DFT results

Within r2SCAN+rVV10, trigonal Mn3Si2Te6 (#163) (T/K = 300) is found to have a median free path (heat carriers) of 24 nm, a median speed (heat carriers) of 1.8 km/s and a median lifetime (heat carriers) of 11 ps.